We ran DFT (r2SCAN) on an O atom (neighbours Ga at 1.81 Å (which has 4 O), Ga at 1.85 Å (4 O), Zn at 1.95 Å (4 O)) in a-InGaZnO4 cooled at a rate of 3 × 10¹² K/s (melt-quench model no. 4, without defects) (remark: not checked against measurements; a learned potential made the glass) and found that its initial-state ΔBE(O 1s) vs. the O mean in the defect-free film is -0.39 eV.